With HSE06 on r2SCAN+rVV10 geometries, we obtain for a free-standing (100) film of 8 cation layers cut from tetragonal (P42/nmc) ZrO2 (indexed on a 3.6 × 3.6 × 5.2 Å cell, at -1.5% biaxial strain, bare) (remark: not checked against measurements; the film left that phase as it relaxed, and what it became depends on the search) an excess energy per surface area (mean of both faces, relative to the equally strained crystal) of 1.181 J/m², an energy relative to the bulk monoclinic (P21/c) phase without strain of 440.9 meV per cation and a magnitude of the difference between its faces' vacuum levels of 0.00 eV.
Calculations on a slab model of the tetragonal HfO₂ (001) surface (P42/nmc, free-standing, 6 cation layers) (Miller indices referred to a 3.6 × 3.6 × 5.2 Å cell, 4 H₂O adsorbed per 25 Å² surface cell on each side) with HSE06 on r2SCAN+rVV10 geometries (remark: not checked against measurements; the film left that phase as it relaxed, and what it became depends on the search) yield an excess energy per surface area (mean of both faces, relative to the crystal and free H2O at 0 K) of -1.018 J/m² and an energy relative to the bulk monoclinic (P21/c) phase and free H2O at 0 K of -114.5 meV per cation.